With transition-state theory on optB88-vdW//r2SCAN+rVV10, we obtain for the reaction Ru(C5H5)* + H2 → RuH(C5H5)* + H* (with that H on an atom that held the fragment) on methylated amorphous SiO2 (a model of SiOCH), with 2.8 Si-CH3 and 1.4 OH per nm², carrying the product of O-H* + RuCp2 → O-Ru(C5H5)* + CpH (A = 1.45 nm², P = 10 Pa) (remark: not checked against measurements; one patch of a glass that a learned potential made; the product can fall back, so it assumes a further step that takes 1 s; the slab may have a lower form) a log10 of the net rate per site in s⁻¹, ignoring competing reactions (150 °C) of -17.9, a log10 of the net rate per site in s⁻¹, ignoring competing reactions (250 °C) of -16.4, a log10 of the net rate per site in s⁻¹, ignoring competing reactions (350 °C) of -15.4 and a log10 of the net rate per site in s⁻¹, ignoring competing reactions (450 °C) of -14.7.